DFT results

Lu substituting for Sc in rock-salt ScSe (Fm-3m) (1 in 16) was studied in r²SCAN-L (remark: doubtful: it includes the strain energy of another functional's geometry), where its substitutional energy equals 0.11 eV. The (0 0 1) surface plane of gold tin antimonide (AuSn3Sb) (P2_1/c, No. 14) (12.0 Å thick layer) was studied in r2SCAN, where its density of electronic states g(E) within roughly 0.2 eV on either side of the Fermi level equals 0.407 states/eV per atom. Substitutional Gd on the W site (GdW) in barium tungsten oxide (Ba3W2O9) (R-3c, No. 167) (1 in every 4 substituted) was studied in r²SCANh (remark: doubtful), where its calculated widest band gap in the vicinity of the Fermi level equals 2.147 eV. Within r2SCAN, intermetallic Mo2Ru3Ni (P3m1, No. 156) is found to have a density of electronic states g(E) within roughly 0.2 eV on either side of the Fermi level of 1.019 states/eV per atom. Ge3SiTa2 (Amm2, No. 38) was studied in RPA@r²SCAN, where its energy relative to the composition-weighted average of TaGe2 and TaSi2 in their I4/mmm forms equals 12.67 meV atom⁻¹. Within PBEsol, the (10-10) surface plane of manganese cobalt germanide (MnCoGe) (P-62m, No. 189) (10.5 Å thick layer) is found to have a net spin moment of 1.32 μB per atom. Within PBEsol, neutral Cu on the Ga site (CuGa) in copper mercury gallium selenide (CuHg2GaSe4) (I-42m, No. 121) (simulation box of 32 atoms) (remark: doubtful: the moment doesn't fit the electron count, so bands are partly filled on this k-mesh) is found to have a total spin magnetic moment of the cell of 0.505 μB and a maximum site-projected spin moment of 0.051 μB. CdPb3SSeTe2 (Fmmm, No. 69) was studied in r2SCAN, where its avg. distance from Cd to its 6 NNs equals 3.151 Å. The (100) surface of BaMg2AgSi (I4mm) (6.8 Å film) was studied in PBEsol, where its surface energy σ equals 0.91 J/m2. CmO2(1 1 1) (Fm-3m, No. 225) (9.3 Å thick layer) was studied in HSE06, where its maximum site-projected spin moment equals 5.876 μB. Within GAM, substitutional Sn on the Sc site (SnSc) in ScAs (scandium arsenide) (P6_3/mmc, No. 194) (1 in every 16 substituted) is found to have a density of electronic states g(E) within roughly 0.4 eV on either side of the Fermi level of 0.267 states/eV per atom. K2Sr2Ge2O7 (P-3) was studied in mBEEF, where its E_form equals -2.26 eV per atom. Mo2Se3Te3W (Cm, No. 8) was studied in MS0, where its calculated E_g equals 1.07 eV. Within HISS, a (101) thin film of intermetallic MgZr2Au3 (film thickness ca. 12 Å, Miller indices {301} in the underlying tetragonal lattice, Ag substitution at the outermost Au positions) is found to have a density of electronic states g(E) within roughly 0.2 eV on either side of the Fermi level of 0.581 states/eV per atom. Within rVV10, a two-dimensional crystal of indium gallium telluride (InGaTe2) (P-3m1, No. 164) (3 ML) is found to have a cleaving energy of 0.32 J/m2. Within LDA, AuCsSSe2(0 0 1) (C2/c, No. 15) (14.1 Å thick layer) is found to have an E_vac − E_VBM of 5.05 eV. The (0 0 1) surface plane of titanium arsenide (Ti2As) (I4/mmm, No. 139) (14.1 Å thick layer) was studied in optB88-vdW (remark: doubtful: it includes the strain energy of another functional's geometry), where its surface energy σ equals 1.75 J/m2. Within r2SCAN, the (0001) surface of NiSnSb (R-3m) (7.0 Å film) is found to have a surface energy σ of 0.36 J/m2. A two-dimensional crystal of hafnium zirconium titanium sulfide (HfZrTi2S8) (C2/m, No. 12) (1-layer) was studied in TASK, where its E_vac − E_VBM equals 6.50 eV. Cu2HgSiTe2S2 (Fmm2) was studied in LDA, where its calculated E_g equals 0.00 eV. lanthanum scandium platinum oxide (LaScPt2O8) (P-1, No. 2) was studied in r2SCAN, where its density of electronic states g(E) within roughly 0.4 eV on either side of the Fermi level equals 0.502 states/eV per atom. The (1 0 0) surface plane of gold copper tin antimonide (Au2Cu2SnSb) (I4mm, No. 107) (8.3 Å thick layer) was studied in HISS (remark: doubtful: it includes the strain energy of another functional's geometry), where its surface energy σ equals 0.80 J/m2. Within HSE06, intermetallic Hf2WCr3 (R-3m, No. 166) is found to have a density of electronic states g(E) within roughly 0.4 eV on either side of the Fermi level of 0.437 states/eV per atom. Within r2SCAN, a neutral Pt vacancy (site 1 of 3) in Ca2Pt4AgGa3 (P-4m2) (30-atom cell) is found to have a density of electronic states g(E) within roughly 0.4 eV on either side of the Fermi level of 0.372 states/eV per atom.